Computed values

crystal  system  functional  ∫(ρ↑ − ρ↓) dV over the atom's Voronoi cell [electrons]
diamond cubic Si  nearest-neighbor Fe_i–H_i pair, charge 0, spin 3/2, about Cs symmetry, nucleus: Si with 4 Si at 2.36 to 2.39 Å, 2.94 Å from the atom with the most spin  PBEsol on HSE06 geometries  0.004